Computed values

Within HSE06, trigonal Cs3FBr2 in P-3m1, no. 164 is found to have a V/N of 41.1 Å^3/atom.
Zr2GaSi2 in C2/c was studied in PBEsol, where its V/N equals 16.6 Å^3/atom.
Within optPBE-vdW, InSnO3 in P-31m is found to have a V/N of 17.8 Å^3/atom.
orthorhombic Al2Rh2Y in Fmmm, no. 69 was studied in vdW-DF2, where its V/N equals 19.0 Å^3/atom.